Computed values

* a-InGaZnO4 (low density, 4.75 g/cc), Ga atom (bonded to 5 O; to 4 O without the defect; 3.26 Å from the defect) at an O vacancy (charge +2; the missing O was bonded to 2 In and 1 Zn; nearest metals In at 2.5 Å, Zn at 2.6 Å, In at 2.7 Å, Ga at 3.3 Å and Ga at 3.6 Å): HSE06 on r2SCAN geometries (remark: such values missed their lab check; a learned potential made the glass; the structure isn't a minimum in HSE06; includes a lasting rearrangement of the glass) ⁷¹Ga quadrupolar coupling constant C_Q -10.6 MHz
* free-standing (110) slab of monoclinic (P21/c) HfO2 with 3 cation layers, bare: PBEsol on r2SCAN+rVV10 geometries (remark: not checked against measurements; it may have no barrier to the lower form; only metastable) surface energy per unit area (mean of both faces) 1.87 J m⁻², relative energy with the bulk monoclinic (P21/c) phase set to zero 1476.3 meV per cation, vacuum-level difference ΔE_vac between the two sides (absolute value) 0.08 eV
* clean Mo(110), reaction [C4H10N]* + MoCl5 → Cl* + [C4H10N]MoCl4 at a full inhibitor layer of butylamine (bound by BuNH2 → C4H10N* + ½ H2; 5.9 per nm²), 1.54 nm² cell: r2SCAN+rVV10 (remark: not checked against measurements) final-state energy with products adsorbed, relative to reactants at infinite separation -1.55 eV, net reaction energy with reactants and products at infinite separation -0.02 eV
* bare W(110), full inhibitor layer of butylsilane (bound by SiH3(nBu) → SiC4H11* + ½ H2), 1.48 nm² cell, 4.7 molecules per nm²: r2SCAN+rVV10 (remark: a denser layer of further products may form) largest opening diameter after removal of the most weakly bound molecule 2.1 Å, A_vdW/A_surface, with A_vdW the area covered by the molecules' van der Waals spheres 0.98, largest gap diameter 0.8 Å, average adsorbate height above the surface (to the top atom of each molecule) 7.7 Å
* beta-trisilicon tetranitride (P63/m), Si on the N site adjacent to a N vacancy (SiN–VN), on the N site with 3 Si neighbours at a mean 1.73 Å and the N site with 3 Si neighbours at a mean 1.74 Å, net spin 0 μB at charge +2 and 1 μB at charge +1, in a metastable form at charge +1: HSE06 generalised configuration coordinate offset ΔQ between the +2 and +1 charge states 2.11 amu^½ Å, ΔR_max between charge states +2 and +1 0.24 Å
* amorphous SiO2 with 4.1 OH per nm², C atom (in a molecule with no bond to the surface; bonded to O and Ru; one of 2 alike) of intact adsorbed RuCpEt(CO)2, coverage 0.69 per nm²: r2SCAN ΔSCF on r2SCAN+rVV10 geometries (remark: not checked against measurements; one small patch, and a learned potential made the glass; the surface is metastable, as it has a lower form) core-level C 1s binding-energy shift (relative to C bonded to O and Ru in gaseous RuCpEt(CO)2) -0.48 eV, initial-state part of the C 1s shift (relative to C bonded to O and Ru in gaseous RuCpEt(CO)2) 0.28 eV, final-state (screening) part of the C 1s shift (relative to C bonded to O and Ru in gaseous RuCpEt(CO)2) -0.76 eV
* bare Ru(0001), F atom (bonded to 3 Ru of the surface; one of 2 alike) of reacted XeF2 (split into Xe (on Ru) and 2 × F (on Ru)), coverage 0.99 per nm²: PBEsol ΔSCF on r2SCAN+rVV10 geometries (remark: not checked against measurements; other products may be lower) BE(F 1s) + Φ(adsorbate-free surface) − BE(F 1s, F bonded to Xe in XeF2 gas) -3.00 eV
* alpha-aluminium oxide (R-3c), C-on-O substitution (CO), charge +3, spin 1/2, about C1 symmetry, nucleus: C with 2 O at 1.41 to 1.43 Å and 2 Al at 2.16 to 2.18 Å, part of the defect and with the most spin: HSE06 isotropic ¹³C hyperfine coupling constant 117 MHz, anisotropic ¹³C HFC A_aniso (A∥ = A_iso + 2A_aniso) 72.0 MHz, spin-up minus spin-down electron count in the atom's Voronoi cell 0.616 electrons, N_s↑ − N_s↓ in the atom's PAW sphere 0.028 electrons, PAW-sphere p spin population of the atom 0.362 electrons
* gas-phase dissociative ionization e⁻ + Ru(EtCp)Et(CO)2 → Ru(EtCp)(CO)2⁺ (rearranged) + C2H5 + 2 e⁻: ωB97M-V//ωB97X-D3(BJ) (remark: not checked against measurements) thermochemical onset at 0 K 8.73 eV
* electron-attachment-induced fragmentation of gaseous Pd(O2CH) into O2CH⁻ and a neutral palladium atom: CCSD(T)//ωB97X-D3(BJ) (remark: not checked against measurements) thermochemical onset at 0 K -0.40 eV
* boundary self-diffusion in fcc Rh along the Σ5 (210)[001] STGB: PBEsol (remark: the same calculation in r2SCAN missed its lab check) energy of formation of a Rh vacancy 1.29 eV, formation energy E_f of the Rh self-interstitial defect 1.26 eV
* copper (Fm-3m), randomly distributed H interstitials, 2.9 per 100 lattice sites: PBEsol minimum H–H nearest-neighbor distance 2.57 Å, closest H···Cu contact 1.79 Å, minimum Cu–Cu nearest-neighbor distance 2.46 Å